Calculations on NiSi0.5Ge0.5(010) contact on Si0.5Ge0.5(001) with P at the Ge or Si site of the interface (1.62·10¹⁴ at./cm²) with HSE06 (remark: an idealized interface; the same calculation in r2SCAN failed its lab check) yield an n-type Schottky barrier Φ_Bn of 0.71 eV and a SBH for holes of 0.21 eV.
With r2SCAN with HSE06 band edges, we obtain for a film of LaSi2 on CdZnTe2(110) (remark: this method failed a lab check: a barrier's change between two contacts on one III–V crystal; this method failed a lab check: a barrier's change between two nitrides or other such compounds on Si or Ge) a Schottky barrier to the conduction band of 0.42 eV and a Schottky barrier to the valence band of 1.06 eV.
With r2SCAN+rVV10 with HSE06 band edges, we obtain for Au(111) on ZrO2(101) (tetragonal zirconia structure) a Schottky barrier to the conduction band of 2.36 eV. When Au on ZrO2 is measured, the Schottky barrier for electrons is 3.5 eV (ALD film on (100) Si, internal photoemission).
With r2SCAN with HSE06 band edges, we obtain for FeB4 on 4H-SiC(0001) (remark: this method failed its lab check) a Schottky barrier to the conduction band of 0.31 eV and a Schottky barrier to the valence band of 2.83 eV.
Calculations on a film of AuCu on 6H-SiC(000-1) with r2SCAN with HSE06 band edges (remark: this method failed its lab check) yield a Schottky barrier to the conduction band of 0.94 eV and a Schottky barrier to the valence band of 1.97 eV.
With r2SCAN+rVV10 with HSE06 band edges, we obtain for a TaRu(111) contact to tetragonal PbTiO3(100) (remark: this method failed a lab check: a barrier's change between two metals on one substrate) a Schottky barrier to the conduction band of 0.50 eV and a Schottky barrier to the valence band of 2.36 eV.
Calculations on TiSb on 3C-SiC(001) with r2SCAN with HSE06 band edges (remark: this method failed its lab check) yield a Schottky barrier to the conduction band of 0.40 eV and a Schottky barrier to the valence band of 1.83 eV.
Calculations on a Ti2AlC(0001) contact to MgGeP2(110) with r2SCAN+rVV10 with HSE06 band edges (remark: this method failed a lab check: a barrier's change between two metals on one substrate) yield a Schottky barrier to the conduction band of 0.63 eV and a Schottky barrier to the valence band of 1.46 eV.